DFT results

hybrid DFT (HSE06) run on monoclinic CaMg₈Rh₄ (space group C2/m), neutral native rhodium interstitial (Rhᵢ), 26-site supercell, all Δμ = 0 relative to the elemental phases (remark: doubtful: it includes the strain energy of another functional's geometry) finished: formation energy = -0.31 eV
hybrid DFT (HSE06) run on rhombohedral Ti₂Cr₂CN₃ (space group R3̄m), neutral antisite chromium on the titanium sublattice (Cr_Ti), 32-site supercell, all Δμ = 0 relative to the elemental phases (remark: doubtful: it includes the strain energy of another functional's geometry) finished: formation energy = 2.17 eV
r²SCAN-L run on tetragonal Mg₃Sc₄Hf (space group P4/mmm), neutral scandium vacancy (V_Sc) (next to 4 Hf, 4 Mg and 4 Sc), 32-site supercell, all Δμ = 0 relative to the elemental phases (remark: doubtful: it includes the strain energy of another functional's geometry) finished: formation energy = 2.16 eV
MS-PBEl run on orthorhombic Ga₇P₃As₄ (space group Imm2), neutral arsenic vacancy (V_As) (site 2 of 4), 28-site supercell, all Δμ = 0 relative to the elemental phases (remark: doubtful: it includes the strain energy of another functional's geometry) finished: formation energy = 3.03 eV
DFT (r2SCAN) run on monoclinic Pb₇Se₅Te₂ (space group C2/m), neutral lead vacancy (V_Pb) (site 4 of 4), 42-site supercell, all Δμ = 0 relative to the elemental phases finished: formation energy = 2.30 eV
DFT (r2SCAN) run on monoclinic In₅N₂P₃ (space group Cm), neutral phosphorus vacancy (V_P) (site 3 of 3), 30-site supercell, all Δμ = 0 relative to the elemental phases finished: formation energy = 2.16 eV
PET-OMAD-S+D3(BJ) (machine-learned potential) run on monoclinic In₃AlP₂As₂ (space group C2), neutral arsenic vacancy (V_As), 32-site supercell, all Δμ = 0 relative to the elemental phases finished: formation energy = 2.46 eV
PET-OMat-S (machine-learned potential) run on triclinic Zr₈ZnN₄ (space group P1̄), neutral native zinc interstitial (Znᵢ), 26-site supercell, all Δμ = 0 relative to the elemental phases finished: formation energy = 1.31 eV
DFT (PBEsol) run on trigonal ScIn₅N₆ (space group P3m1), neutral indium vacancy (V_In) (site 4 of 5), 36-site supercell, all Δμ = 0 relative to the elemental phases finished: formation energy = 6.47 eV
PET-OMAD-S (machine-learned potential) run on trigonal Zr₃Pt₂AuAl₃ (space group P31m), neutral gold vacancy (V_Au), 54-site supercell, all Δμ = 0 relative to the elemental phases finished: formation energy = 2.48 eV
DFT (r2SCAN) run on monoclinic Ti₈C₄O₃ (space group C2/m), neutral native carbon interstitial (Cᵢ), 30-site supercell, all Δμ = 0 relative to the elemental phases finished: formation energy = -2.02 eV
DFT (r2SCAN) run on In8P7As (space group Pmmm), neutral P vacancy (site 3 of 4), 32-atom cell, from the pure elements finished: formation energy = 0.01 eV